Computed values

Formula, Case, Theory, Remark, As 3d XPS chemical shift relative to the defect-free host [eV]
cubic BAs, "pair made of silicon replacing arsenic and an interstitial hydrogen atom (Si_As–H_i), charge 0, atom: As with 4 B at 2.04 to 2.07 Å, 2.9 Å from the defect", HSE06 ΔSCF on r2SCAN geometries, such values missed their lab check; one k-point can split like atoms by about 0.3 eV, 0.14